Simulation summary

the gas-phase protolysis Sc(Me-amd)Cp2 + HCl → ScCp2Cl + HMe-amd, HMe-amd: N,N'-dimethylacetamidine, Me-amd: N,N'-dimethylacetamidinate; ωB97X-D3(BJ); Sc-Cl distance (new bond, first product) 2.37 Å; Mayer bond index for the Sc-Cl bond formed in the first product 1.00; q_Hirshfeld(Sc) in product 1 0.44 e; distance between the newly bonded H and N atoms in the second product 1.00 Å; Mayer bond order between the newly bonded H and N atoms in the second product 0.97